DFT results

We ran HSE on Ba2PbS4Sr (space group No. 10) and found that its theoretical lowest direct bandgap is 3.214 eV. We ran r²SCAN on AgLaO8SSe (space group No. 156) (+2.4% (0001) biaxial strain, out-of-plane dimension fixed) and found that its theoretical lowest direct bandgap is 3.221 eV.